Co₂ZrSe₃ (R3̄m, No. 166) / r2SCAN+rVV10 / atomic volume 20 Å³/atom
SrCuO (Cmcm) / DFT (r2SCAN) / atomic volume 15 Å³/atom
Ti₆MnGe (P6̄m2, No. 187) / DFT (r2SCAN) / atomic volume 16 Å³/atom
AuVCl₆ (P1̄, No. 2) / r2SCAN+U+rVV10 / atomic volume 25 Å³/atom
Ir2MoO7 (Cmc21) / r2SCAN+rVV10 / atomic volume 11 Å³/atom
K₂Zn₃Po₄ (Ibam, No. 72), no spin / DFT (r2SCAN) / atomic volume 34 Å³/atom
AlTa₃N₆ (C2/m, No. 12) / DFT (r2SCAN) / atomic volume 12 Å³/atom
Nb₄V₃Mn₁₁ (P4/mmm, No. 123) / DFT (r2SCAN) / atomic volume 15 Å³/atom
Ga₂RuO₅ (P2/m, No. 10) / DFT (r2SCAN) / atomic volume 11 Å³/atom
Zn₂SnGeP₄ (I4̄, No. 82) / DFT (r2SCAN) / atomic volume 21 Å³/atom
TiFeOs₂ (Fm3̄m, No. 225) / DFT (r2SCAN) / atomic volume 14 Å³/atom
Ag₂CdGeTe₄ (P4̄2m, No. 111) / r2SCAN+rVV10 / atomic volume 32 Å³/atom